DFT results

At the HSE06-D3(BJ)//r²SCAN+rVV10 level, bis(ethylbenzene)molybdenum adsorbed on a full inhibitor layer of bis(dimethylamino)dimethylsilane (bound by SiMe2(NMe2)2 + H* → SiC4H12N* + C2H7N; 2.1 per nm²) on amorphous SiO$_{2}$ with 4.1×10¹⁴ OH/cm² (1.45 nm² cell) (remark: not checked against measurements; one patch of a glass that a learned potential made; the slab has a lower form) shows an adsorption energy of the intact molecule, negative when bound of -0.76 eV.